Calculated properties

Calculations on intermetallic ScLaRu2Sn2 (space group P4mm) with r²SCAN yield an energy of formation of -0.6 eV per atom.